Computed values

TaRuCu2 (P4/mmm) by DFT (PBE) → ρ 12.16 g/cc, average nearest-neighbor distance 2.616 Å, a-axis lattice constant 3.700 Å, lattice parameter c 4.081 Å, mean bond length between the Cu site and its 12 nearest neighbours 2.708 Å
trigonal magnesium mercury zinc sulfide MgHgZn2S4 (P3m1), ε_biax = +1.2% in the (0001) plane by DFT (PBE) → lattice strain Δd/d_0 of the (0001) planes -0.838 %
trigonal Al4As3P (P3m1) by DFT (PBEsol) → elastic stiffness constant C13 38.55 GPa, elastic stiffness constant C33 152.6 GPa, elastic stiffness constant C44 31.97 GPa, Poisson's ratio (Hill) 0.278, estimated Vickers hardness (empirical correlation) 5.949 GPa, longitudinal acoustic velocity (polycrystalline average) 6.151 km s⁻¹
hexagonal tantalum tungsten molybdenum phosphide TaWMoP3 (P-6) by PET-OMAD-S (machine-learned potential) → shear modulus (VRH average) 114.4 GPa, modulus of elasticity (Hill average) 292.1 GPa, elastic stiffness constant C11 293.8 GPa, elastic stiffness constant C12 132.3 GPa, elastic stiffness constant C13 186.9 GPa, elastic stiffness constant C33 428.1 GPa
orthorhombic SnSi3CGe3 (Amm2), +1% [010] uniaxial strain by SCAN → computed energy gap 0.0 eV
trigonal HfSiGe2 (P3m1) by PET-MAD-S 1.6 (machine-learned potential) → volume 25 Å³/atom
2H-SiC (P63mc), started as wurtzite by HSE06 hybrid DFT → computed lowest direct band-gap energy E_dir 5.095 eV; vs experiment: SiC (3C, F-43m): smallest direct gap = 6.0 eV (298 K)
monoclinic gallium aluminum nitride GaAlN2 (C2/m) by r2SCAN meta-GGA → computed energy gap 2.8 eV
Ge2SSe, 2D sheet by DFT (PBEsol) (remark: doubtful) → unit-cell parameter b 4.069 Å
hexagonal Ba-Pd compound BaPd5 (P6/mmm) by MACE-MPA-0 (machine-learned potential) → volume 20 Å³/atom
monoclinic tin hafnium ruthenium oxide Sn2HfRuO6 (C2/m) by TPSS → density of states within about 0.2 eV of the Fermi energy 0.340 states/eV per atom, spin polarization around the Fermi energy -79.75 %, max. atomic spin moment m_s 1.283 μ_B
tetragonal Mn-Ir-Ni compound Mn2Ir3Ni3 (P4mm) by PET-OMat-S (machine-learned potential) → shear modulus (VRH average) 121.6 GPa, modulus of elasticity (Hill average) 302.2 GPa, elastic stiffness constant C11 318.5 GPa, elastic stiffness constant C12 134.9 GPa, elastic stiffness constant C13 145.9 GPa, elastic stiffness constant C33 272.6 GPa
orthorhombic magnesium zinc oxide MgZn2O3 (Cmc2_1), ε_biax = -1.5% in the (001) plane by DFT (PBEsol) → distance from zinc to the furthest atom in its first coordination sphere 1.976 Å, lattice strain Δd/d_0 of the (001) planes 1.570 %
tetragonal barium lead tin oxide Ba2PbSnO6 (P4/mmm) by DFT-LDA (remark: doubtful: it includes the strain energy of another functional's geometry) → ΔE_f -2.3 eV atom⁻¹
orthorhombic sodium niobium oxide (NaNbO3) (Amm2), -3% [010] uniaxial strain, lateral dimensions fixed by DFT (PBE) → CBM effective mass 0.47 m₀
hexagonal sodium gold arsenide NaAuAs (P6_3/mmc) by DFT (PBE) → ΔE_f -0.3 eV atom⁻¹